Formula, System, Functional, Remark, "Isotropic C1̄3 hyperfine coupling of the atom with the largest spin density, charge state +1 [MHz]"
interstitial O near the interface of SiO2 on the polar faces of 4H-SiC, "0.7 Å into the amorphous SiO2 from interface 1, the Si face, (0001), of 4H-SiC against SiO2, bonded to 1 C + 1 Si at charge +2, bonded to 1 Si at charge -2", HSE06, one site in one model; this method missed its lab check, 76.5